First-principles data

gas-phase ligand exchange Rh(C2H4)2(acac) + AlH3 → RhH(C2H4)2 + AlH2(acac), acac: acetylacetonate / PBE0-D3(BJ)//ωB97X-D3(BJ) (remark: not checked against measurements) / TS enthalpy at 298 K relative to separated reactants (singlet pathway, step 2 of 2): -158.8 kJ mol⁻¹
zinc oxide (ZnO), Cr_Zn, optimal growth conditions for doping, Cr at -1.46 eV and Zn at 0 eV on a chemical-potential scale where the pure elements are 0 / r2SCAN with HSE06 band edges (remark: not checked against measurements) / formation energy at the VBM for charge state +2: -2.55 eV / formation energy at the VBM for charge state +1: -0.77 eV / E_form (E_F at midgap): -0.01 eV
rutile tin dioxide (P42/mnm, No. 136), Ag_Sn, most stable geometry for each charge state / HSE06 hybrid DFT (remark: not checked against measurements) / V_rel (q = +1, E_F = VBM): -3.6 Å3 / relaxation volume for q = +1, E_F at the CBM: 5.2 Å3 / change in formation energy per unit tensile biaxial strain in the (001) plane for charge state +1 with the Fermi level at the valence band maximum: 73 meV/% / formation energy change per unit tensile strain under [100] uniaxial stress, q = +1, E_F at the valence band maximum: 15 meV/%
the reaction HF* → F* + H* on Ru(0001) / rev-vdW-DF2 / length of the breaking F-H bond in the transition state: 1.29 Å / magnitude of the TS imaginary frequency with the slab atoms held fixed: 1083 1/cm / net adsorbate charge at the transition state from Bader analysis: -0.44 e / ΔZPE‡ (forward): -0.15 eV
CH3NCH2 on Si-terminated NiSi2(111) / detailed balance with unit sticking on r2SCAN+rVV10//rev-vdW-DF2 (remark: the same calculation in rev-vdW-DF2 missed its lab check on binding energies) / log₁₀ of the desorption rate coefficient in s⁻¹ at 200 °C: 2.3 / log₁₀ of the desorption rate coefficient in s⁻¹ at 300 °C: 4.9 / log₁₀ of the desorption rate coefficient in s⁻¹ at 400 °C: 6.7
amorphous gallium-zinc oxide (2:1 Ga:Zn), Zn atom (neighbours O at 1.98, 1.98, 2.06 and 2.15 Å; nearest metal Ga at 2.82 Å; 2.01 Å from the defect) at an O vacancy (charge +1; the missing O was bonded to 2 Ga and 1 Zn; nearest metals Ga at 1.6 Å, Zn at 2.0 Å, Ga at 2.5 Å, Zn at 2.9 Å and Ga at 3.1 Å) / r2SCAN meta-GGA (remark: a learned potential made the glass; this form is never the stable one in HSE06) / s-like net spin within the atom's PAW radius: 0.009 electrons / p-projected spin density integrated over the atomic PAW sphere: 0.008 electrons / net spin of d character in the atom's projector augmented-wave sphere: 0.012 electrons
CH adlayer on the Al/Sc-terminated Al3Sc(111) surface, cell cross-section 1.16 nm^2 / RPBE//rev-vdW-DF2 (remark: not checked against measurements; the surface itself rearranges; lies above a mixture of thinner and denser layers in rev-vdW-DF2) / mean reaction energy per adsorbate for forming the adlayer from CH4(g) and H2(g), at 6.9 nm⁻²: 1.63 eV
Sn–I bond scission on electron attachment to gas-phase SnI giving Sn⁻ and neutral I / r2SCAN-D4//ωB97X-D3(BJ) (remark: not checked against measurements) / thermochemical onset at 0 K: 1.50 eV
bare Cu(111), tricarbonyl(2,3-dimethylbutadiene)ruthenium adsorbed on a full inhibitor layer of pyridine (bound by pyridine → C5H4N* + ½ H2; 4.7 per nm²), 1.48 nm² cell / rev-vdW-DF2//r2SCAN+rVV10 (remark: not checked against measurements) / adsorption energy for molecular (undissociated) adsorption, negative if favorable: -0.44 eV
amorphous InGaZnO4 of low density (4.75 g/cm³), hydroxyl's O at interstitial H (charge +1) / r2SCAN with half a core hole (remark: such values missed their lab check; a learned potential made the glass; some sites include a lasting rearrangement of the glass) / 1σ dispersion of the change in X-ray absorption centroid position at the oxygen K edge over 16 sites: 0.27 eV / shift of the centroid of the O K-edge absorption (relative to the same atom without the defect, mean over the 3 sites where it's bonded to 2 In): 1.57 eV / defect-induced shift of the O K-edge XANES centroid for the same atom (mean of the 3 sites with 2 In + 1 Zn coordination): 1.31 eV / defect-induced shift of the O K-edge XANES centroid for the same atom (mean of the 6 sites with 1 In + 2 Zn coordination): 1.30 eV
amorphous In-Ga-Zn oxide (In:Ga:Zn = 4:1:1), O atom (bonded to 3 In; 2.79 Å from the defect) at an O vacancy (charge +2; the missing O was bonded to 3 In and 1 Ga; nearest metals In at 2.2 Å, Ga at 2.2 Å, In at 2.4 Å, In at 2.7 Å and Zn at 3.0 Å) / LAK on r2SCAN geometries (remark: such values missed their lab check; a learned potential made the glass; includes a lasting rearrangement of the glass) / ¹⁷O QCC (C_Q): -3.00 MHz
Hf0.5Zr0.5O2 in the centrosymmetric orthorhombic Pbcn structure with vanadium substituting for 6.25% of the cations and nitrogen for 3.12% of the anions, fully relaxed Hf15Zr15V2O62N2 supercell, one special quasi-random structure / HSE06 on r2SCAN+rVV10 geometries (remark: not checked against measurements) / calculated band gap E_g (counting any defect levels): 3.98 eV
amorphous SiO2 with 4.1 OH groups/nm², C atom (in C6H15O3Si; bonded to 2 H, O and C; one of 3 alike) of the adsorbed product of the step O-H* + Si(OEt)4 → O-Si(OEt)3* + EtOH, surface coverage 0.69 nm⁻² / r2SCAN on r2SCAN+rVV10 geometries (remark: one small patch, and a learned potential made the glass; the surface is metastable, as it has a lower form; the product may have lower forms) / Bader charge on C in the ground state: 0.52 e / C Bader charge (core-hole state, incl. hole charge): -0.55 e / extra electrons in the adsorbate's Bader volumes with the core hole relative to the ground state (overestimate of charge transfer): 0.06 / peak-to-peak variation of the initial-state carbon 1s shift among like atoms: 0.29 eV
Cl/Si(100)-(2×1) with Cl-Si-Si-Cl dimers, etch step (*Si)2(*SiCl)Si• + ClF3(g) → (*Si)2(*SiCl)SiF + ClF2(g) (the dangling bond taking F from ClF3), supercell cross-section 1.18 nm² / HSE06-D3(BJ)//r2SCAN+rVV10 (remark: not checked against measurements; other bonds change too) / relative energy of the adsorbed product state (separated reactants = 0): -6.11 eV
hexagonal MoTe2 (2H, P63/mmc) with 12.5% Ta occupancy of the Mo site (1.6×10²¹ Ta atoms/cm³), layered bulk, neutral dopants in a periodic supercell, undoped r2SCAN+rVV10 lattice parameters, without SOC / LAK on r2SCAN+rVV10 geometries (remark: not checked against measurements) / depth of E_F below the valence-band edge for rigid undoped-host bands with the same hole count: 0.211 eV / rigid-band density of states at the Fermi level of the undoped host at the same hole concentration: 1.7e+22 per eV per cm³
free-standing monolayer 1T-SnSe2 / dielectric-dependent range-separated hybrid r2SCAN / calculated E_g: 2.36 eV